r2SCAN+rVV10 run on CuZn(110) on TeO2(101) (paratellurite structure) (remark: this method failed its lab check) finished: work of separation (WoS) = 0.85 J m⁻², work of adhesion (limited to the metal's work of cohesion) = 0.85 J m⁻², Young–Dupré contact angle = 118 °
r2SCAN+rVV10 run on cubic CdS(110) on CoCr2O4(110) finished: work of interfacial separation = 1.43 J m⁻², minimum interfacial distance = 2.25 angstrom, potential step due to the interface dipole = -0.28 eV
HSE run on Bi_Sb at the InAs/GaSb(001) interface, 1.33×10¹⁴ atoms/cm² finished: dopant energy on the Sb sublattice deep inside GaSb, relative to the primary interface site = 0.00 eV, ΔE vs. main interface site (Sb site, 3rd atomic layer of GaSb) = 0.00 eV, site energy w.r.t. the main interface site (substituting for Sb, 1st GaSb atomic layer) = 0.00 eV
r2SCAN+rVV10 run on MnAs(10-10) on Mg2Si(111) (remark: this method failed a lab check: work of separation) finished: work of interfacial separation = 0.91 J m⁻²
r²SCAN run on (10-10)-oriented TaSi2 contact on (001)-oriented silicon, with germanium substituted for silicon at the interface, 1.12×10¹⁴ atoms/cm² (remark: an idealized interface; this method failed its lab check) finished: ΔφBn, doped minus clean interface = -0.01 eV
r2SCAN+rVV10 run on P-3m1 BaMg2P2(0001) on C2/c NdNbO4(010) finished: work of interfacial separation = 0.82 J m⁻², minimum interfacial distance = 1.99 angstrom, potential step due to the interface dipole = 0.46 eV
r2SCAN+rVV10 run on MgAu(110) on SnS2(0001) finished: minimum interfacial distance = 2.53 angstrom, potential step due to the interface dipole = -1.17 eV
HSE06 + spin-orbit coupling run on GaN/InxAl1−xN (x = 0.125) interface grown on GaN(0001) (remark: this method failed a lab check: barrier for holes) finished: valence band offset ΔEv (positive if lower in In0.125Al0.875N) = 0.464 eV
r2SCAN+rVV10 with HSE06 band edges run on RuTe2(100)/ZnSnSb2(100) stack finished: valence band offset ΔEv (positive if lower in ZnSnSb2) = -1.01 eV, conduction band offset ΔEc (positive if lower in ZnSnSb2) = -0.67 eV
r2SCAN+rVV10 with HSE06 band edges run on vertical MoxW1−xS2 (x = 0.75)/ZrSSe heterostructure of monolayers finished: conduction band offset ΔEc (positive if lower in ZrSSe) = 0.839 eV
r2SCAN+rVV10 run on Fddd TiSi2(111) on Fm-3m HfN(100) finished: work of interfacial separation = 2.01 J m⁻², minimum interfacial distance = 1.96 angstrom, junction contact potential = 2.45 eV
r2SCAN+rVV10 run on Ir(111) in contact with W-terminated WC(0001) (tungsten carbide structure) (remark: this method failed its lab check) finished: work of separation (WoS) = 6.26 J m⁻², work of adhesion (limited to the metal's work of cohesion) = 5.81 J m⁻², Young–Dupré contact angle = 0 °
r2SCAN+rVV10 run on Sn(100) on GaN(10−10) (wurtzite structure) (remark: this method failed its lab check) finished: work of separation (WoS) = 1.18 J m⁻², work of adhesion (limited to the metal's work of cohesion) = 1.18 J m⁻², Young–Dupré contact angle = 11 °
r2SCAN+rVV10 with HSE06 band edges run on Ca3WO6(001)/GdVO4(110) stack (remark: 4f levels left out) finished: valence band offset ΔEv (positive if lower in GdVO4) = 1.05 eV, conduction band offset ΔEc (positive if lower in GdVO4) = 1.21 eV
r2SCAN+rVV10 run on TiN(001) in contact with V-terminated VB2(0001) (aluminium diboride structure) (remark: this method failed its lab check) finished: work of separation (WoS) = 3.08 J m⁻², work of adhesion (limited to the metal's work of cohesion) = 3.08 J m⁻²
r2SCAN+rVV10 run on CdSnAs2(101) on HfPdSn(110) finished: work of interfacial separation = 1.69 J m⁻², minimum interfacial distance = 2.51 angstrom, potential step due to the interface dipole = 0.13 eV